First-principles data

crystal; system; functional; remark; oxygen K-edge XAS onset (0.25 Mb cross-section threshold) [eV]; centre of gravity of the oxygen K-edge X-ray absorption spectrum over 528–548 eV [eV]; E_peak (O K-edge XAS, peak 1 of 2) [eV]; O K-edge NEXAFS peak energy (2nd peak out of 2) [eV]
amorphous oxide with a metal composition of In:Ga:Zn = 1:1:2; "O atom (of a hydroxyl; neighbours Zn at 1.98 Å (which has 5 O), Zn at 2.05 Å (4 O), In at 2.33 Å (6 O); H at 1.002 Å; 1.0 Å from the defect) at interstitial H (charge +1; as a hydroxyl; nearest metals Zn at 2.2 Å, Zn at 2.4 Å, Zn at 2.5 Å, Ga at 2.5 Å and In at 2.7 Å), broadening of 1 eV, energy axis shifted so the ZnO peak matches experiment"; LAK with a full core hole on r2SCAN geometries; "such values missed their lab check; a learned potential made the glass"; 533.71; 539.64; 536.4; 539.5